First-principles data

* Ni5Al3 in Cmmm, antisite Ni on the Al sublattice (Ni_Al), the Al 4j position (a < b): LAK + defect scattering theory (remark: not checked against measurements) direction-averaged residual resistivity per atomic percent in the dilute limit 10.9 μΩ cm per at.%
* HCl* dissociation to Cl* and H* on the Ru(0001) surface: RPBE//rev-vdW-DF2 (remark: not checked against measurements) ΔrE for separately adsorbed species -1.79 eV
* chd adsorbed on Al-terminated RuAl(100) precovered with 9.3 Al per nm², 1.07 nm² cell, chd: 1,3-cyclohexadiene: optB88-vdW//rev-vdW-DF2 (remark: the same calculation in rev-vdW-DF2 missed its lab check on clean surfaces) energy of adsorption (negative = exothermic) -1.45 eV, change in E_ads with respect to the pristine surface (positive = less strongly bound) 0.37 eV
* a-Si3N4 slab terminated by NH2 (4.3 nm⁻²) and NH (4.3 nm⁻²), reaction [CHO2]* + MoO2Cl2 → Cl* + [CHO2]MoO2Cl at a full inhibitor layer of HCOOH (bound by HCOOH + NH2* → CHO2* + NH3; 4.3 per nm²), simulation cell cross-section 1.16 nm²: rev-vdW-DF2//r²SCAN+rVV10 (remark: not checked against measurements; from a constrained structure, not a true saddle; its edge-sharing tetrahedra may be unusually reactive; one patch of a glass that a learned potential made; the slab has a lower form) saddle-point energy relative to the isolated reactants -0.29 eV, reaction barrier from the adsorbed state 0.45 eV
* 4H-SiC in P63mc, O on C's site next to interstitial O, 4H polytype, charge 0, C1 but nearly Cs symmetry, atom: the other of the defect's two O, with 2 Si as neighbours: r2SCAN Einstein frequency along the stiffest axis (all other atoms fixed) 1002 cm-1, second-highest vibrational wavenumber from the single-atom partial Hessian (all other atoms frozen) 519 cm-1, lowest vibrational wavenumber from the single-atom partial Hessian (all other atoms frozen) 316 cm-1
* t-ZrO2:Mg (P42/nmc) with 6.25% Mg on the cation sublattice and 3.12% charge-compensating V_O on the O sublattice, Zr30Mg2O62 SQS supercell, one configuration, matched to the polar phase's (001) plane at 0% biaxial strain, own lowest-energy orientation: r²SCAN+rVV10 (remark: the tetragonal cell is distorted, and is tetragonal only on average) ρ 5.823 g/cm³, effective IR-active phonon frequency 235 cm-1
* Si–Si bond-breaking reaction between HF2⁻ and SiH(GeH3)2-SiH3, a cluster model for SiGe, in water, with 3 extra explicit water molecules and 1 M etchant, via an associative route: ωB97M-V/SMD//B3LYP-D4 (remark: this method missed its lab check) free energy of the pre-reaction complex with respect to the isolated reactants at 25 °C 27.7 kJ mol⁻¹, Gibbs activation energy ΔG‡ of TS1 measured from the separate reactants (2 H transfers with formation of the Si-F bond, 25 °C) 73.1 kJ mol⁻¹, Gibbs free energy at 25 °C of adduct intermediate Int1 referenced to the infinitely separated reactants 58.4 kJ mol⁻¹, ΔG of the second intermediate vs. separated reactants (bond broken, new group bound to the center, 25 °C) 107.0 kJ mol⁻¹, Gibbs free energy change at 25 °C from the separated reactants to the third transition state (2 H transfers) 113.6 kJ mol⁻¹, Gibbs free energy of the product complex relative to the separated reactants at 25 °C -54.1 kJ mol⁻¹
* the gas-phase ion-pair formation e⁻ + LaCl3(SMe2) → LaCl2(SMe2)⁺ + Cl⁻ + e⁻: ωB97M-V//ωB97X-D3(BJ) (remark: not checked against measurements) minimum energy thermochemically required for the reaction at 0 K 7.07 eV
* gaseous Al(EtCp), name: (ethylcyclopentadienyl)aluminium: ωB97M-V//ωB97X-D3(BJ) (remark: not checked against measurements) IP_vert 7.83 eV, adiabatic IP 7.50 eV
* the gas-phase ligand exchange Ga(CH3)3 + TiCl4 → Ga(CH3)2Cl + Ti(CH3)Cl3: ωB97X-D3(BJ) d(Ga-C) for the reacting bond of reactant 1 1.97 Å, MBO of the reacting Ga–C bond in reactant 1 1.03, Hirshfeld charge of Ga in the first reactant 0.52 e, separation between the Ti and Cl atoms of the second reactant's reacting bond 2.16 Å, Ti-Cl Mayer BO (reacting bond, reactant 2) 1.20, q_Hirshfeld(Ti) in reactant 2 0.42 e
* gas-phase ligand exchange Ru(EtCp)(dmpd) + AlH3 → RuH(EtCp) + AlH2(dmpd), dmpd: 2,4-dimethylpentadienyl: PW6B95-D3(BJ)//ωB97X-D3(BJ) (remark: not checked against measurements) enthalpy of reaction at 298 K 221.4 kJ mol⁻¹
* Cu(100) with a terrace Br density of 1.0 per nm², etch step *CuBr + *Br → CuBr2(g) (the Cu is an adatom, and takes Br from the terrace), 1.01 nm^2 surface supercell: rev-vdW-DF2//r²SCAN+rVV10 (remark: not checked against measurements; its electronic state is in doubt; the open-shell product is less sure) energy of reaction with the products at infinite separation 3.38 eV, product desorption energy 3.29 eV
* O at an interstitial site in amorphous InGaZnO4 formed by cooling at 270 K/ps, at a site where it rests at charge 0 as a peroxide ion, with O bonded to Ga at 2.10 Å, In at 2.19 Å, Ga at 2.28 Å, and O bonded to In at 2.22 Å, In at 2.24 Å: HSE06 (remark: a learned potential made the glass; not checked against measurements, and a related check on crystals missed; one site in one model; includes a lasting rearrangement of the glass) (2−/0) CTL above the VBM 1.44 eV
* gas-phase dissociative ionization e⁻ + CH2Ph → C7H6⁺ (SMILES [CH]c1ccccc1) + H + 2 e⁻, parent molecule: benzyl radical: B2GP-PLYP-D3(BJ)//ωB97X-D3(BJ) (remark: not checked against measurements; spin-contaminated) minimum energy thermochemically required for the reaction at 0 K 11.89 eV
* aqueous cleavage of the Si-Si bond of SiH3-SiH3 (a cluster model of silicon) by water (helped by F⁻), 3 additional explicit water molecules, 1 M etchant, associative pathway, not the lowest path found: LC-ωPBE-D3(BJ)/SMD//B3LYP-D4 (remark: this method missed its lab check) Gibbs free energy barrier at 25 °C (largest rise from the reactants or any preceding minimum) 115.6 kJ mol⁻¹
* Si(100)-(2×1), with one H on each dimer atom, reaction Hacac → acac* + H* (by O-H scission, opening one of the surface's Si-Si bonds; Hacac = acetylacetone (enol)), 1.18 nm² cell, gas at 10 Pa: transition-state theory on HSE06-D3(BJ)//r²SCAN+rVV10 (remark: r2SCAN+rVV10 missed its lab check on sticking probabilities; the saddle may be that of another motion; with estimated vibrations) log10 of the first-order rate constant for reaction of the adsorbed species, in s⁻¹, at 250 °C -0.6
* hexagonal La2O3 in P-3m1, interstitial O, charge -2, atom: O with 6 La at 2.58 to 2.60 Å and 8 O at 2.65 to 3.07 Å, part of the defect: r²SCAN ΔSCF (remark: such values missed their lab check) O 1s core-level shift with respect to the site-averaged pristine bulk value -1.27 eV, O 1s initial-state CLS vs. site-averaged O in the defect-free host -1.23 eV, final-state contribution to the O 1s core-level shift relative to the average over O sites in the perfect crystal -0.04 eV
* gas-phase oxidative addition Rh(EtCp) + SiH4 → RhH(EtCp)(SiH3): CCSD(T)//ωB97X-D3(BJ) (remark: the same calculation in ωB97M-V missed its lab check on transition metals' reaction enthalpies) enthalpy of reaction at 298 K -231.7 kJ mol⁻¹
* Hf0.5Zr0.5O2 (T phase, P42/nmc symmetry), Hf16Zr16O64 SQS supercell, one configuration, matched to the polar phase's (001) plane at 0% biaxial strain, own lowest-energy orientation: LDA (remark: the same calculation in r2SCAN+rVV10 missed its lab check) energy referenced to the polar Pca21 film 49.5 meV per formula unit
* isolated C⁰–Mg⁰ atom pair, lowest electronic state found, relative to the separated-atom limit: scalar-relativistic MP2 (remark: not checked against measurements) pair interaction energy at an interatomic distance of 0.07 Å 9408.9 eV, pair interaction energy at an interatomic distance of 0.1 Å 5602.4 eV, pair interaction energy at an interatomic distance of 0.125 Å 3932.7 eV, pair interaction energy at an interatomic distance of 0.15 Å 2895.9 eV, pair interaction energy at an interatomic distance of 0.2 Å 1750.1 eV, pair interaction energy at an interatomic distance of 0.25 Å 1166.3 eV
* monatomic hydrogen adsorbed on the Si-terminated (112) facet of tetragonal-phase MoSi2 after adsorption of 9.7 nitrogen atoms per square nanometer, cell cross-section 1.24 nm^2: rev-vdW-DF2 (remark: this method missed its lab check on clean surfaces; the surface itself rearranges; the layer rearranges into a lower form than its reference; may include a further rebuilding of the surface) E_f [reference species: H2(g)] -0.68 eV, change in E_ads with respect to the pristine surface (positive = less strongly bound) -0.16 eV
* HfBe2 in P6/mmm, structure optimized with r2SCAN: PBEsol + Boltzmann transport with a constant mean free path (remark: not checked against measurements; the lattice has imaginary phonons at 295 K in one or more functionals) transverse ordinary magnetoresistance Δρ/ρ0 (three-axis mean, B × mean free path = 100 T·nm) 0.27 %, transverse ordinary magnetoresistance Δρ/ρ0 (three-axis mean, B × mean free path = 1000 T·nm) 12 %, orbital Δρ∥/ρ0 averaged over three axes at Bℓ = 100 T·nm 0.11 %, orbital Δρ∥/ρ0 averaged over three axes at Bℓ = 1000 T·nm 4.1 %
* germanium-I, substitutional Ti (Ti_Ge), with 1 × 10²⁰ cm⁻³ of charge-neutral defects: PBEsol (partly with r²SCAN force constants) + T-matrix and Boltzmann transport (remark: the same calculation in r2SCAN missed its lab check; from a small supercell, whose images affect the defect strongly; the host's gap nearly or wholly closes in this functional) average phonon-defect scattering rate at 0.5 THz due to the mass difference only 0.0016 ns⁻¹, average phonon-defect scattering rate at 1 THz due to the mass difference only 0.029 ns⁻¹, average phonon-defect scattering rate at 1.5 THz due to the mass difference only 0.23 ns⁻¹, average phonon-defect scattering rate at 2 THz due to the mass difference only 1.7 ns⁻¹, average phonon-defect scattering rate at 3 THz due to the mass difference only 5.4 ns⁻¹, average phonon-defect scattering rate at 4 THz due to the mass difference only 1.1 ns⁻¹
* the gas-phase dissociative electron attachment e⁻ + ZrCl4 → ZrCl3 + Cl⁻: PBE0-D3(BJ)//ωB97X-D3(BJ) (remark: not checked against measurements) minimum energy thermochemically required for the reaction at 0 K 1.34 eV
* non-crystalline SiO2 with 4.1 surface OH groups per square nanometer, reaction [C2H3O2]* + Hf(NO3)4 → NO3* + [C2H3O2]Hf(NO3)3 at a full inhibitor layer of acetic acid (bound by AcOH + OH* → C2H3O2* + H2O; 3.4 per nm²), simulation cell cross-section 1.45 nm²: rev-vdW-DF2//r²SCAN+rVV10 (remark: not checked against measurements; one patch of a glass that a learned potential made; the slab has a lower form) reaction energy from the separated reactants to the adsorbed products -0.69 eV, reaction energy including product desorption, relative to the separated reactants 0.27 eV
* elementary step CH3C(O)CHC(CH2)O* + O* → CH2C(O)CHC(CH2)O* + OH* on Mo(321): RPBE//rev-vdW-DF2 (remark: not checked against measurements) ΔrE for separately adsorbed species 0.47 eV
* 2H-aluminum nitride, Ge-Si pair (Ge_Al–Si_Al), lowest formation energy configuration for each q: DD-r²SCAN (remark: the pair may not be bound; its two charges lie on unlike sites or axes; not checked against measurements) (0/2+) CTL above the VBM 4.70 eV, d(ET − EV)/dp, +2/0 level 22 meV/GPa, pressure coefficient of EC − ε(+2/0) 21 meV/GPa
* gas-phase ligand exchange Ir(acac)(CO)2 + AlCl3 → IrCl(CO)2 + Al(acac)Cl2, acac: acetylacetonate: transition-state theory with Eckart tunneling on r²SCAN-D4//ωB97X-D3(BJ) (remark: not checked against measurements; in ωB97M-V at 300 °C it's limited by collisions, so only an upper bound; overstated, as the saddle lies below the reactants) log₁₀[k∞(100 °C)/(cm³ molec⁻¹ s⁻¹)] -9.6, log₁₀[k∞(200 °C)/(cm³ molec⁻¹ s⁻¹)] -9.6, log₁₀[k∞(300 °C)/(cm³ molec⁻¹ s⁻¹)] -9.6, log₁₀[k∞(400 °C)/(cm³ molec⁻¹ s⁻¹)] -9.8
* CaPdSn2 in Cmcm, relaxed using the r2SCAN functional, a the shortest axis and b the longest: r²SCAN + spin-orbit coupling + Boltzmann transport with a constant mean free path (remark: the same calculation in r2SCAN missed its lab check; a component's sign depends on the scattering that is assumed) low-field ordinary Hall constant at 295 K for a field applied along the a direction (positive if hole-like) -2.01 ×10⁻¹⁰ m³/C, normal Hall coefficient at 295 K (low field along b, negative for n-type conduction) 3.85 ×10⁻¹⁰ m³/C, ordinary weak-field Hall coefficient at 295 K with the field along the c axis (negative for electron-like carriers) 2.85 ×10⁻¹⁰ m³/C, directional mean of the ordinary Hall coefficient for ωcτ ≪ 1 at 295 K (RH < 0 for electrons) 1.56 ×10⁻¹⁰ m³/C
* ligand exchange [Bi(H2O)8]³⁺ + F⁻ → [BiF(H2O)7]²⁺ + H2O in water: ωB97M-V/SMD//B3LYP-D4 with no outer waters (remark: this method missed its lab check; the method's mean absolute error on like measurements is 8.1 log units) decadic logarithm of the complexation constant at 25 °C 21.2, standard reaction Gibbs energy at 25 °C -120.8 kJ mol⁻¹
* ferroelectric orthorhombic hafnium oxide, F-Si pair (F_O–Si_Hf), lowest formation energy configuration for each q: r2SCAN (remark: not checked against measurements) trace of the relaxation volume tensor for q = -1, EF at the VBM 9.3 Å^3, relaxation volume in charge state -1 with the Fermi level at the conduction band minimum 7.6 Å^3, linear strain dependence of the formation energy under in-plane biaxial tension on (001), defect charge -1, Fermi level pinned at the valence band edge -159 meV/%, formation energy change per unit tensile strain under [100] uniaxial stress, q = -1, EF at the valence band maximum -33 meV/%
* polar orthorhombic (Pca21) HfO2 with Gd on 6.25% of the cation sites and compensating vacancies on 1.56% of the O sites, (001) film, -1% epitaxial strain, one Hf30Gd2O63 SQS supercell: r²SCAN+rVV10 effective coordination number around Gd 6.4, average bond length lav of Gd 2.282 Å, effective coordination number around Hf 6.7, average bond length lav of Hf 2.122 Å, effective coordination number around O 3.4, average bond length lav of O 2.126 Å